hydroxylated m-HfO2(-111) with 2.3 terminal OH, 2.3 bridging OH and 2.3 H2O per nm², C atom (in C5HF6O2; bonded to H and 2 C) of reacted hexafluoroacetylacetone (enol) (split into C5HF6O2 (on Hf) and H (on O)), coverage 0.76 per nm² by HSE06 ΔSCF on r2SCAN+rVV10 geometries (remark: not checked against measurements; other products may be lower) => C 1s XPS chemical shift with respect to gaseous hfacH (C bonded to H and 2 C) -2.03 eV
bare β-Si3N4(0001), C atom (in C10H29N5Ta; bonded to 2 H and N, and to Si of the surface) of reacted Ta(NMe2)5 (split into C8H23N4Ta (on N and Si), H (on N) and C2H6N (on Si)), coverage 0.67 per nm² by HSE06 ΔSCF on r2SCAN+rVV10 geometries (remark: not checked against measurements; the surface is metastable, as it has a lower form; other products may be lower) => ΔBE(C 1s) referenced to C with 3 H neighbors and one N neighbor in gaseous Ta(NMe2)5 -0.39 eV
bare Ir(111), C atom (in C14H17Ru; bonded to H and 2 C, and to Ir of the surface; one of 2 alike) of reacted Ru(EtCp)2 (split into C14H17Ru (on Ir) and H (on Ir)), coverage 0.98 per nm² by PBEsol ΔSCF on r2SCAN+rVV10 geometries (remark: not checked against measurements; other products may be lower) => core-level C 1s binding-energy shift (relative to C bonded to H, 2 C and Ru in gaseous Ru(EtCp)2, a mean over 8 such atoms, after adding the adsorbate-free surface's work function) -0.06 eV
α-cristobalite SiO2(101) with 4.9 single silanols per nm², C atom (in C5HCuF6O2; bonded to 3 F and C; one of 2 alike) of the adsorbed product of the step O-H* + Cu(hfac)2 → O-Cu(hfac)* + Hhfac, coverage 0.61 per nm² by PBEsol ΔSCF on r2SCAN+rVV10 geometries (remark: not checked against measurements; the product may have lower forms) => C 1s binding energy shift relative to C bonded to 4 H in gas-phase CH4 7.39 eV
clean Ti(0001) surface, C atom (in C6H12NSi2; bonded to 3 H and Si; C-Si 1.86 Å) of reacted SiMe3(NHSiMe3) (split into C6H12NSi2 (on Ti) and 7 × H (on Ti)), coverage 0.84 per nm² by r2SCAN ΔSCF on r2SCAN+rVV10 geometries (remark: not checked against measurements; other products may be lower; the hole is probably overscreened in this small cell; a charge-transfer final state, so the main line may lie higher) => core-level C 1s binding-energy shift (relative to C bonded to 3 H and Si in gaseous SiMe3(NHSiMe3), after adding the adsorbate-free surface's work function) -0.27 eV, final-state (screening) part of the C 1s shift (relative to C bonded to 3 H and Si in gaseous SiMe3(NHSiMe3), after adding the adsorbate-free surface's work function) -1.83 eV
(2×1)-reconstructed Ge(100) surface with one Ge–OH and one Ge–H per dimer, all Ge–OH on the same side of the row, C atom (in C5H2F6O2; bonded to O and 2 C, and to O of the surface) of reacted hexafluoroacetylacetone (enol) (turned into C5H3F6O3 (with OH from the slab, on Ge)), coverage 0.78 per nm² by HSE06 ΔSCF on r2SCAN+rVV10 geometries (remark: not checked against measurements; other products may be lower) => ΔEB(C 1s) vs. C bonded to O and 2 C in Hhfac(g) (heavy-neighbor distances 1.23, 1.43 and 1.54 Å) -1.42 eV
pristine TiN(100), C atom (bonded to 3 H and N) of intact adsorbed HNEtMe, coverage 0.86 per nm² by RPBE ΔSCF on r2SCAN+rVV10 geometries (remark: not checked against measurements; the hole is probably overscreened in this small cell) => core-level C 1s binding-energy shift (relative to C bonded to 3 H and N in gaseous HNEtMe, after adding the adsorbate-free surface's work function) -1.64 eV
hydroxylated monoclinic ZrO2(-111), with 4.5 bridging OH per nm², C atom (in C12H29N3Ta; bonded to 2 H, N and C; one of 4 alike) of the adsorbed product of the step O-H* + Ta(NtBu)(NEt2)3 → O-Ta(NtBu)(NEt2)2* + HNEt2, coverage 0.75 per nm² by HSE06 ΔSCF on r2SCAN+rVV10 geometries (remark: not checked against measurements; the product may have lower forms) => core-level C 1s binding-energy shift (relative to C bonded to 2 H, N and C in gaseous Ta(NtBu)(NEt2)3, a mean over 6 such atoms) -0.69 eV
pristine NiAl(110), C atom (bonded to H and 2 C; one of 5 alike) of intact adsorbed phenol, coverage 1.08 per nm² by PBEsol ΔSCF on r2SCAN+rVV10 geometries (remark: not checked against measurements) => core-level C 1s binding-energy shift (relative to C bonded to H and 2 C in gaseous phenol, a mean over 5 such atoms, after adding the adsorbate-free surface's work function) -0.86 eV
bare W(110), C atom (in C2H6Ga; bonded to 3 H and Ga) of the adsorbed product of the step GaMe3 → GaMe2* + Me*, coverage 0.88 per nm² by PBEsol ΔSCF on r2SCAN+rVV10 geometries (remark: not checked against measurements; the product may have lower forms) => C 1s CLS (ref.: C bonded to 3 H and Ga in GaMe3 gas, WF of adsorbate-free surface added) -1.23 eV
bare Cu(111), C atom (bonded to H and C, and to 3 Cu of the surface; one of 2 alike) of intact adsorbed C2H2, coverage 1.14 per nm² by r2SCAN ΔSCF on r2SCAN+rVV10 geometries (remark: not checked against measurements) => vacuum-referenced C 1s binding-energy shift ΔEb (adsorbate-free work function φ added) from C attached to H and C in gaseous C2H2 -2.95 eV, initial-state part of the C 1s shift (relative to C bonded to H and C in gaseous C2H2, after adding the adsorbate-free surface's work function) 1.48 eV, final-state (screening) part of the C 1s shift (relative to C bonded to H and C in gaseous C2H2, after adding the adsorbate-free surface's work function) -4.43 eV
Ru(0001), with a full layer of H in fcc hollows, C atom (in C9H24NO3Si, which has no bond to the surface; bonded to 2 H, O and C; 3.9 Å above the adsorbate-free surface's top heavy atom) of reacted (3-aminopropyl)triethoxysilane (turned into C9H24NO3Si (with H from the slab, with no bond to the surface)), coverage 0.63 per nm² by RPBE ΔSCF on r2SCAN+rVV10 geometries (remark: not checked against measurements; other products may be lower; the hole is probably overscreened in this small cell) => core-level C 1s binding-energy shift (relative to C bonded to 2 H, O and C in gaseous APTES, after adding the adsorbate-free surface's work function) -0.23 eV
clean Al(111) surface, C atom (bonded to 3 H and N; C-N 1.47 Å; one of 4 alike) of intact adsorbed Sn(NMe2)4, coverage 0.91 per nm² by r2SCAN ΔSCF on r2SCAN+rVV10 geometries (remark: not checked against measurements; partly dissociated, with a bond stretched by over 18%; at best metastable, as a reacted form is lower) => C 1s BE shift vs. C bonded to 3 H and N in Sn(NMe2)4(g) (WF of adsorbate-free surface added) -1.52 eV, ΔEB(C 1s), initial-state part (vs. C bound to 3 H and N in gas-phase Sn(NMe2)4, adsorbate-free surface WF added) 0.51 eV, final-state (screening) part of the C 1s shift (relative to C bonded to 3 H and N in gaseous Sn(NMe2)4, after adding the adsorbate-free surface's work function) -2.03 eV
SiO2 on the {0001} faces of 4H-SiC (structural model 4), C atom (bonded to 1 C at 1.64 Å and 3 Si at 1.90 to 1.92 Å; 3.2 Å from the defect's centre; 1.3 Å into the 4H-SiC from the interface at the Si face (0001) of 4H-SiC) at a regular C-C bond with added 2 H (charge +2; 0.1 Å into the 4H-SiC from the interface at the Si face (0001) of 4H-SiC) in a stack by r2SCAN ΔSCF on HSE06 geometries (remark: atoms' shifts narrowly missed their lab check; one small model of the interface; a bond of the stack has broken; the named bond stays whole, and another breaks) => ΔBE (C 1s, same atom, with defect minus without) 0.79 eV
H–Si(100)(2×1) with one Si–H bond per dimer atom, C atom (in C5H5; bonded to H and 2 C; one of 4 alike) of the adsorbed product of the step Si-H* + CoCp2 → Si-C5H5* + CoH(C5H5), coverage 0.85 per nm² by r2SCAN ΔSCF on r2SCAN+rVV10 geometries (remark: not checked against measurements; the product may have lower forms) => C 1s binding energy shift relative to C bonded to 4 H in gas-phase CH4 -2.09 eV, C 1s binding-energy shift excluding final-state relaxation, relative to C coordinated to 4 H in gaseous CH4 0.88 eV, final-state term of ΔBE(C 1s) vs. gas-phase CH4 (reference C bonded to 4 H) -2.97 eV
bare Co(0001), C atom (bonded to 2 O and C) of intact adsorbed tBuCOOH, coverage 1.19 per nm² by PBEsol ΔSCF on r2SCAN+rVV10 geometries (remark: not checked against measurements) => core-level C 1s binding-energy shift (relative to C bonded to 2 O and C in gaseous tBuCOOH, after adding the adsorbate-free surface's work function) -2.07 eV
bare (111) slab of bixbyite-phase Y2O3, C atom (in C5HF6O2; bonded to 3 F and C; one of 2 alike) of reacted hexafluoroacetylacetone (enol) (split into C5HF6O2 (on Y) and H (on O)), coverage 0.52 per nm² by r2SCAN ΔSCF on r2SCAN+rVV10 geometries (remark: not checked against measurements; other products may be lower; less sure, as electrons probably drifted into a level that the hole pulls down) => C 1s chemical shift relative to C bonded to 3 F and C in gas-phase Hhfac, mean of 2 such atoms -0.96 eV, final-state (screening) part of the C 1s shift (relative to C bonded to 3 F and C in gaseous Hhfac, a mean over 2 such atoms) -1.24 eV
OH-covered β-Ga2O3(010) (terminal hydroxyl density 5.8 nm⁻², bridging hydroxyl density 5.8 nm⁻²), C atom (in C2H3O2; bonded to 2 O and C) of the adsorbed product of the step OH* + AcOH → OAc* + H2O, coverage 0.73 per nm² by PBEsol ΔSCF on r2SCAN+rVV10 geometries (remark: not checked against measurements; the product may have lower forms; less sure, as electrons probably drifted into a level that the hole pulls down) => C 1s BE shift (reference: C attached to C and 2 O in AcOH vapor) -1.53 eV
bare NiSi(010), in the setting Pnma, whose b is the shortest axis, C atom (in C6H7; bonded to 3 C, and to Ni of the surface) of reacted Pt(MeCp)Me3 (split into C2H6Pt (on Ni and Si), C6H7 (on Ni and Si) and CH3 (on Si)), coverage 0.89 per nm² by PBEsol ΔSCF on r2SCAN+rVV10 geometries (remark: not checked against measurements; the thin slab distorts; the surface is metastable, as it has a lower form; other products may be lower) => core-level C 1s binding-energy shift (relative to C bonded to 3 C and Pt in gaseous Pt(MeCp)Me3, after adding the adsorbate-free surface's work function) -1.29 eV
pristine AlN(10-10), C atom (in C2H5; bonded to 3 H and C) of reacted AlEt3 (split into C4H10Al (on Al and N) and C2H5 (on Al)), coverage 1.08 per nm² by r2SCAN ΔSCF on r2SCAN+rVV10 geometries (remark: not checked against measurements; other products may be lower) => C 1s binding energy shift relative to C bonded to 3 H and C in gas-phase AlEt3 -0.69 eV, initial-state part of the C 1s binding-energy shift relative to C bonded to 3 H and C in gas-phase AlEt3 0.92 eV, final-state component of the C 1s core-level shift (CLS) vs. C bonded to 3 H and C in gas-phase triethylaluminum -1.61 eV
clean Pt(111) surface, C atom (in C2H5; bonded to 3 H and C; one of 2 alike) of reacted AlEt3 (split into C2H5Al (on Pt) and 2 × C2H5 (on Pt)), coverage 0.94 per nm² by RPBE ΔSCF on r2SCAN+rVV10 geometries (remark: not checked against measurements; other products may be lower) => core-level C 1s binding-energy shift (relative to C bonded to 3 H and C in gaseous AlEt3, after adding the adsorbate-free surface's work function) -1.07 eV
clean, distorted cubic TaN(100) surface, C atom (bonded to O and Co; one of 2 alike) of intact adsorbed dicobalt hexacarbonyl tert-butylacetylene, coverage 0.65 per nm² by r2SCAN ΔSCF on r2SCAN+rVV10 geometries (remark: not checked against measurements; the thin slab distorts; the surface is metastable, as it has a lower form; a lower magnetic state wasn't used; partly dissociated, with a bond stretched by over 18%; the slab is probably too thin, so it may be 0.4 eV off) => core-level C 1s binding-energy shift (relative to C bonded to O and Co in gaseous CCTBA, a mean over 6 such atoms, after adding the adsorbate-free surface's work function) -3.74 eV, initial-state part of the C 1s shift (relative to C bonded to O and Co in gaseous CCTBA, a mean over 6 such atoms, after adding the adsorbate-free surface's work function) -1.50 eV, final-state (screening) part of the C 1s shift (relative to C bonded to O and Co in gaseous CCTBA, a mean over 6 such atoms, after adding the adsorbate-free surface's work function) -2.24 eV
hydroxylated anatase TiO2(001), with 4.7 terminal OH per nm², C atom (in C8H25HfN4; bonded to 3 H and N; one of 8 alike) of reacted Hf(NMe2)4 (turned into C8H25HfN4 (with H from the slab, on O and Ti)), coverage 0.78 per nm² by PBEsol ΔSCF on r2SCAN+rVV10 geometries (remark: not checked against measurements; the real surface's full reconstruction is left out; other products may be lower) => core-level shift of C 1s, referenced to C bonded to 3 H and N in isolated Hf(NMe2)4, mean of 8 such atoms -0.31 eV
4H-SiC in P63mc, C on Si's site next to Mg on Si's site, 4H polytype, charge -2, on the Si site with 4 C at 1.88 to 1.89 Å, atom: C with 4 C at 1.59 to 1.71 Å, part of the defect by PBEsol ΔSCF on r2SCAN geometries (remark: such values missed their lab check) => C 1s core-level shift with respect to the site-averaged pristine bulk value 2.36 eV